Simulation summary

Q: What does r²SCAN give for the (111) surface of FeWO4 [P2/c]?
A: The E_surf is 0.62 J/m2.